Simulation summary

bare CoSi2(111), ending in a Si-Co-Si trilayer, surface Co atom (bonded to 7 Si, and to Cl and Mo of the adsorbate; 0.4 Å below the adsorbate-free surface's top heavy atom) beside reacted MoOCl4 (split into Cl2MoO (on Co and Si), Cl (on Si) and Cl (on Co and Si)), coverage 0.91 per nm² / RPBE ΔSCF on r²SCAN+rVV10 geometries (remark: its lab check passed, but had no case like this; other products may be lower) / ΔEB(Co 2p3/2) relative to the substrate line: -0.12 eV
clean TiN(100) surface, Co atom (bonded to 3 C and H, and to N of the surface) of intact adsorbed CoCp(CO)2, coverage 0.86 per nm² / r²SCAN ΔSCF on r²SCAN+rVV10 geometries (remark: not checked against measurements; partly dissociated, with a bond stretched by over 18%; less sure for a transition metal in a compound) / core-level Co 2p3/2 binding-energy shift (relative to Co bonded to 7 C in gaseous CoCp(CO)2, after adding the adsorbate-free surface's work function): -4.51 eV / initial-state part of the Co 2p3/2 shift (relative to Co bonded to 7 C in gaseous CoCp(CO)2, after adding the adsorbate-free surface's work function): -1.59 eV / final-state (screening) part of the Co 2p3/2 shift (relative to Co bonded to 7 C in gaseous CoCp(CO)2, after adding the adsorbate-free surface's work function): -2.92 eV
bare Co(0001) surface, surface Co atom (bonded to 9 Co, and to Br of the adsorbate; level with the adsorbate-free surface's top heavy atom; one of 8 alike) beside reacted SiBr4 (split into BrSi (on Co) and 3 × Br (on Co)), coverage 1.19 per nm² / r²SCAN ΔSCF on r²SCAN+rVV10 geometries (remark: its lab check passed, but had no case like this; other products may be lower; about the mean of a spin-split line) / ΔEB(Co 2p3/2) relative to the substrate line: -0.15 eV / initial-state component of the Co 2p3/2 binding energy shift with respect to the substrate line: -0.15 eV / core-hole screening contribution to the Co 2p3/2 BE shift relative to the substrate signal: 0.00 eV
bare Ir(111), Co atom (in C10H9Co2O4; bonded to 3 C and Co, and to 2 Ir of the surface; one of 2 alike) of reacted dicobalt hexacarbonyl tert-butylacetylene (split into C10H9Co2O4 (on Ir), 2 × CO (on Ir) and H (on Ir)), coverage 0.63 per nm² / RPBE ΔSCF on r²SCAN+rVV10 geometries (remark: not checked against measurements; other products may be lower; less sure for a transition metal in a compound) / core-level Co 2p3/2 binding-energy shift (relative to Co bonded to 5 C and Co in gaseous CCTBA, after adding the adsorbate-free surface's work function): -2.67 eV
fluorinated monoclinic HfO2(-111), with 18.3 F per nm², Co atom (bonded to 5 C and Co; one of 2 alike) of intact adsorbed dicobalt hexacarbonyl tert-butylacetylene, coverage 0.76 per nm² / r²SCAN ΔSCF on r²SCAN+rVV10 geometries (remark: not checked against measurements; the surface is metastable, as it has a lower form; a bond of the surface opens; less sure, as electrons probably drifted into a level that the hole pulls down; less sure for a transition metal in a compound) / core-level Co 2p3/2 binding-energy shift (relative to Co bonded to 5 C and Co in gaseous CCTBA): 0.02 eV / final-state (screening) part of the Co 2p3/2 shift (relative to Co bonded to 5 C and Co in gaseous CCTBA): -0.78 eV